SrWS4 (strontium tungsten sulfide) (I41/a) by PBEsol → hole mass (harmonic mean over directions) 1.288 m_e, shear modulus (Hill average) 11.60 GPa, Young's modulus (Hill average) 31.57 GPa, elastic constant C11 58.90 GPa, elastic constant C12 30.35 GPa
AsCa4ClS2 (I4/mmm) by r2SCAN → hole mass (harmonic mean over directions) 0.565 m_e
BiFTe (P3m1) by vdW-DF-cx → hole mass (harmonic mean over directions) 0.397 m_e, shear modulus (Hill average) 17.09 GPa, Young's modulus (Hill average) 44.78 GPa, elastic constant C11 99.54 GPa, elastic constant C12 42.03 GPa
SrMgTe2 (strontium magnesium telluride) (R-3m) by LDA → hole mass (harmonic mean over directions) 0.287 m_e
IrGaS (iridium gallium sulfide) (Pmn21) by PBEsol → hole mass (harmonic mean over directions) 0.305 m_e, shear modulus (Hill average) 90.15 GPa, Young's modulus (Hill average) 225.9 GPa, Poisson's ratio (Hill average) 0.253, longitudinal speed of sound in a polycrystal 5.171 km/s
Ga2S3Se2 (C2/m) by LDA → hole mass (harmonic mean over directions) 0.290 m_e, highest zone-centre vibration of the computed cell 359.4 cm⁻¹
SrSiP2 (I-42d) by HSE06 → hole mass (harmonic mean over directions) 0.399 m_e
TlInCl3 (R3) by v2-sregTM → hole mass (harmonic mean over directions) 1.234 m_e
Ca2CN2Cl2 (C2/m) by GLLB-SC → hole mass (harmonic mean over directions) 1.972 m_e
BaMgO2 (barium magnesium oxide) (Pnma) by PBEsol → hole mass (harmonic mean over directions) 1.355 m_e, shear modulus (Hill average) 42.21 GPa, Young's modulus (Hill average) 110.2 GPa, energy relative to the P4/nmm structure 39.39 meV/atom, Poisson's ratio (Hill average) 0.306
Ca4Mg2SSe5 (C2/m) by r2SCAN → hole mass (harmonic mean over directions) 0.467 m_e, highest zone-centre vibration of the computed cell 281.8 cm⁻¹, energy of mixing from Mg6SSe5 and Ca6SSe5 in the C2/m structure 31.46 meV/atom
AgIn5S4Se4 (P-42m) by r2SCAN → hole mass (harmonic mean over directions) 0.976 m_e
Mo2SSe2Te (R3m) by MS0 → hole mass (harmonic mean over directions) 0.984 m_e
InGaAlAs3 (indium gallium aluminum arsenide) (P3m1) by r2SCAN → hole mass (harmonic mean over directions) 0.136 m_e
AlAsB2GaSb3 (Pm) by HSE06 → hole mass (harmonic mean over directions) 0.211 m_e, energy of mixing from AlB3Sb3As and AlGa3Sb3As in the Pm structure 34.77 meV/atom
Li2TiI6 (lithium titanium iodide) (R-3) by r2SCAN+rVV10+SOC → hole mass (harmonic mean over directions) 0.504 m_e
VCr3S6 (vanadium chromium sulfide) (R-3) by HISS (remark: not the ground state) → hole mass (harmonic mean over directions) 0.512 m_e, largest spin moment on one atom 3.020 μB
HgPbS2 (mercury lead sulfide) (P-4m2) by GLLB-SC (remark: doubtful) → hole mass (harmonic mean over directions) 0.976 m_e
ordered YNaSTe0.5Se0.5 (Amm2) by r2SCAN-L → hole mass (harmonic mean over directions) 0.411 m_e, energy of mixing from YNaSSe and YNaSTe in the Cmmm structure 2.838 meV/atom
ordered Sr1.5Ca0.5SnO4 (Pm) by HSE06 (remark: doubtful) → hole mass (harmonic mean over directions) 3.316 m_e
MgCuF4 (magnesium copper fluoride) (P21/c) by HSE06 → hole mass (harmonic mean over directions) 3.951 m_e, largest spin moment on one atom 0.846 μB
LuTaS4 (lutetium tantalum sulfide) (C2/c) by r2SCAN → hole mass (harmonic mean over directions) 0.421 m_e
Cd3Mg3S4Te2 (P3m1) by r2SCAN → hole mass (harmonic mean over directions) 0.514 m_e
MgAu2O4 (magnesium gold oxide) (I41/a) by optPBE-vdW (remark: doubtful) → hole mass (harmonic mean over directions) 1.029 m_e
ZrPtS3Se (Cm) by r2SCAN (remark: doubtful) → hole mass (harmonic mean over directions) 0.497 m_e
Ba3La4O9 (R-3) by SCAN+rVV10 → hole mass (harmonic mean over directions) 1.941 m_e
WMo2S2Se4 (Cm) by optB88-vdW → hole mass (harmonic mean over directions) 0.890 m_e
LiHf2N3 (P-3m1) by PBEsol → hole mass (harmonic mean over directions) 0.746 m_e, shear modulus (Hill average) 91.50 GPa, Young's modulus (Hill average) 227.3 GPa, elastic constant C11 427.6 GPa, elastic constant C12 110.2 GPa
BaAg2Cl8 (barium silver chloride) (I422) by PBEsol (remark: doubtful) → hole mass (harmonic mean over directions) 2.550 m_e
SrLi2O2 (strontium lithium oxide) (I41/amd) by r2SCAN+D4 (remark: doubtful) → hole mass (harmonic mean over directions) 1.717 m_e
Cu2GeSSe2 (Cmc21) by r2SCAN (remark: doubtful) → hole mass (harmonic mean over directions) 1.022 m_e
Bi3S4Se2Y (Pm) by r2SCAN+D3(BJ) → hole mass (harmonic mean over directions) 0.518 m_e, highest zone-centre vibration of the computed cell 265.4 cm⁻¹, energy of mixing from Bi2S2Se and Y2S2Se in the R-3m structure 1.194 meV/atom